First-principles data

With PW6B95-D3(BJ)//ωB97X-D3(BJ), we obtain for the gas-phase protolysis TaHCp2Cl2 + HCl → TaCp2Cl3 + H2 (remark: the same calculation in ωB97M-V missed its lab check on transition metals' reaction enthalpies) a molar reaction enthalpy Δ<sub>r</sub>H at T = 298 K of -47.2 kJ/mol.